Simulation summary

crystal  case  method  remark  reactant-complex free energy at 25 °C, referenced to the free reactants [kJ/mol]  relative Gibbs energy of TS1 (Si-O formation, 25 °C, separated reactants taken as zero) [kJ/mol]  Gibbs energy change from the separated reactants to the first intermediate (adduct) at 25 °C [kJ/mol]  Gibbs free energy of the second intermediate (adduct) relative to the separated reactants at 25 °C [kJ/mol]  Gibbs free energy of TS3 (Si-O bond cleavage) relative to the separated reactants at 25 °C [kJ/mol]  ΔG of the product complex vs. separated reactants (25 °C) [kJ/mol]
H₃PO₄-induced splitting of Si(OH)F₂-OSiH₃ (SiO₂ model cluster) at its Si–O bond under aqueous conditions  4 additional explicit H₂O, etchant at 1 mol L⁻¹, associative reaction path  r2SCAN-D4/SMD//B3LYP-D4  this method missed its lab check  6.1  29.0  8.3  33.7  43.9  24.4